## AuSn$_2$ (#166), +2.25% shear deformation between [11-20] and [0001]
HISS results
remark: doubtful: it relaxed to a cell whose proportions differ from the given one's by over 8%
softest optical mode frequency at q = 0 (negative if unstable): 95.81 cm⁻¹